First-principles data

At the G0W0+BSE level, Sr2Ta2O7 [C2/m] shows a binding energy E_bind of the lowest momentum-direct exciton of 1.846 eV, a photon energy of the first optically allowed exciton resonance of 5.114 eV and a 589 nm refractive index with excitonic contributions included of 1.811.